{"compound": "LaAgPb2", "space_group": "P4/mmm", "method": "r2SCAN", "E_form [eV/atom]": -0.43}
{"compound": "K4Zn3H2F8", "space_group": "I4/mmm", "method": "r2SCAN", "E_form [eV/atom]": -2.30}